DFT results

With HSE06 on r2SCAN geometries, we obtain for a Ga atom (bonded to 4 O at 1.79 to 1.93 Å) in amorphous gallium zinc oxide with an atomic Ga:Zn ratio of 1:2 (no defects, quench #2) (remark: such values missed their lab check; a learned potential made the glass) a ⁷¹Ga quadrupolar coupling constant C_Q of -21.7 MHz.
Calculations on GaAs (F-43m) with S on 1.56% of the As sites (3.4×10²⁰ cm⁻³) (periodic array of neutral dopants, at the undoped r2SCAN lattice, no spin-orbit coupling) with r2SCAN (remark: the same calculation in HSE06 missed its lab check; the Fermi level is uncertain; the sampled k-points may miss some valleys) yield a height of the Fermi level above the valence band top of 1.541 eV and an energy upshift ΔE of the fundamental absorption edge of 0.658 eV.
Calculations on silicon carbide (P63mc, #186) (4H phase, sheared along [-12-10] on (10-10), remaining stresses zero) with PBEsol yield a true shear stress at a shear strain of 1.4% of 2.68 GPa, a true shear stress at a shear strain of 3.5% of 6.65 GPa, a true shear stress at a shear strain of 7% of 13.1 GPa, a true shear stress at a shear strain of 10.5% of 18.9 GPa, a true shear stress at a shear strain of 14% of 24.1 GPa and a true shear stress at a shear strain of 17.5% of 28.2 GPa.
Calculations on BHF* → BF* + H* on Mo(110) with RPBE//rev-vdW-DF2 yield an Ea from the adsorbed reactant of 0.07 eV.
Calculations on Ta3Sb (Pm-3n) (r2SCAN structure) with PBEsol + Boltzmann transport with a constant mean free path (remark: the same calculation in r2SCAN missed its lab check) yield a low-field Hall coefficient R0 at T = 295 K of 4.37 ×10⁻¹⁰ m³/C.
With LAK + Boltzmann transport with a constant mean free path, we obtain for TiP (P63/mmc) (r2SCAN structure) (remark: the same calculation in r2SCAN missed its lab check; the mean Hall coefficient's sign depends on the scattering that is assumed) an ordinary low-field Hall coefficient RH for B ∥ a at 295 K (negative for electrons) of -0.195 ×10⁻¹⁰ m³/C, a low-field ordinary Hall coefficient RH at 295 K for B ∥ c of -2.63 ×10⁻¹⁰ m³/C and a direction-averaged ordinary low-field Hall coefficient RH at 295 K (negative for electrons) of -1.00 ×10⁻¹⁰ m³/C.
Calculations on one O atom replacing one Si atom 5.6 Å under the Si-terminated (021) face of ZrSi2 (axes c < a < b) with rev-vdW-DF2 (remark: this method missed its lab check on pure metals) yield a substitutional formation energy E_f (μ_O from gaseous H2O minus H2, μ_Si from bulk solid Si) of 1.25 eV.
Calculations on a free-standing 0.57 nm diameter [100] nanowire of tungsten disilicide (I4/mmm, #139) (6-atom W2Si4 repeat unit) with PBEsol on rescaled r2SCAN geometries (remark: not checked against measurements; partly reconstructed from the ideal cut) yield a per-atom excess energy E_exc vs. bulk (0 K) of 1.640 eV atom⁻¹ and a surface excess energy based on nominal area at 0 K of 2.77 J m⁻².